When CuNb₂Sb₃ (space group P4̄m2, #115) is calculated with PET-OMAD-S (machine-learned potential), the bulk modulus K is 126 GPa.